{"compound": "clean Ru(0001) surface", "system": "reaction Ru(EtCp)(dmpd) → C14H19Ru* + H* (by C-H scission; Ru(EtCp)(dmpd) = (2,4-dimethylpentadienyl)(ethylcyclopentadienyl)ruthenium) at a full inhibitor layer of bis(dimethylamino)dimethylsilane (bound by SiMe2(NMe2)2 → SiC6H17N2* + ½ H2; 1.9 per nm²), less one molecule per cell,, 1.57 nm² cell, gas at 10 Pa", "method": "transition-state theory on optB88-vdW//r²SCAN+rVV10", "remark": "not checked against measurements; an unconfirmed saddle; with estimated vibrations", "Arrhenius activation energy for reaction from the adsorbed state (250 °C) [eV]": 0.54, "log10 of the rate constant from the adsorbed state in s⁻¹ at 250 °C": 8.8, "log kb (base 10, backward reaction, s⁻¹) at 250 °C": 5.5, "log10 of the reactive sticking probability at 250 °C": 0.0}
{"compound": "orthorhombic niobium nickel arsenide NbNiAs", "space_group": "Pnma", "system": "r2SCAN structure, axes b < a < c", "method": "r²SCAN + SOC + Boltzmann transport with a constant relaxation time", "remark": "the same calculation in r2SCAN missed its lab check on Hall coefficients for a constant mean free path", "normal Hall coefficient at 295 K (low field along a, negative for n-type conduction) [×10⁻¹⁰ m³/C]": 14.7, "ordinary low-field Hall coefficient RH for B ∥ b at 295 K (negative for electrons) [×10⁻¹⁰ m³/C]": 28.9, "normal Hall coefficient at 295 K in a weak magnetic field parallel to c (negative for n-type conduction) [×10⁻¹⁰ m³/C]": -26.5, "ordinary Hall effect (OHE) coefficient averaged over orientations at 295 K (weak field, negative for electrons) [×10⁻¹⁰ m³/C]": 5.69}